| crystal | symmetry | case | functional | vacuum work function [eV] |
|---|---|---|---|---|
| Pd3Au3Zn2Al4 | Immm | (110) surface | DFT-r2SCAN | 4.53 |
| V$_{5}$S$_{8}$ | C2/m | (20$\bar{1}$) slab | DFT-r2SCAN | 5.45 |
| Ta$_{4}$PtZn$_{2}$ | Cmmm | (131) slab | DFT-r2SCAN | 4.38 |
| NiRu3 | P63/mmc | (0001) surface, no spin | DFT-r2SCAN | 5.13 |
| HfNi | Pnma | (001) slab, ISPIN = 1 | DFT-r2SCAN | 3.99 |
| ScZrRu$_{2}$ | Fm$\bar{3}$m | (331) slab | DFT-r2SCAN | 3.78 |
| MgPt$_{4}$Ga | I4/mmm | (118) slab | DFT-r2SCAN | 4.85 |
| Mn$_{2}$Co$_{3}$Ni | Cmmm | (151) slab | DFT-r2SCAN | 4.31 |
| HfZr$_{2}$WC$_{4}$ | P6$_{3}$mc | (10$\bar{1}$0) slab | DFT-r2SCAN | 3.76 |
| Sc$_{2}$NiAl$_{4}$Ge$_{2}$ | I4/mmm | (001) slab, ISPIN = 1 | DFT-r2SCAN | 3.24 |
| CaAl$_{3}$ | P6$_{3}$/mmc | (10$\bar{1}$2) slab | DFT-r2SCAN | 3.29 |
| V$_{8}$Ge$_{5}$C$_{4}$ | P$\bar{6}$m2 | (0001) slab | DFT-r2SCAN | 5.47 |